DFT results

Crystal; Space group; Method; Volume [Å³/atom]
Cu2AuGeTe4; I-42m; r2SCAN+rVV10; 27